Calculated properties

When a Zn atom (neighbours O at 1.90, 1.97 and 2.03 Å; H at 1.65 Å; nearest metal Ga at 2.97 Å; 1.65 Å from the defect) at an O vacancy holding two H (charge +2; as one H on metal and a hydroxyl; the missing O was bonded to 3 In and 1 Zn; nearest metals Zn at 1.7 Å, In at 2.2 Å, In at 2.3 Å, In at 2.5 Å and Zn at 3.0 Å) in amorphous InGaZnO4 is calculated with r2SCAN ΔSCF (remark: not checked against measurements; a learned potential made the glass; without the cell's charged background, about 0.2 eV higher per unit of positive charge), the core-level Zn 2p binding-energy shift (relative to its element's mean in the defect-free film) is 0.52 eV.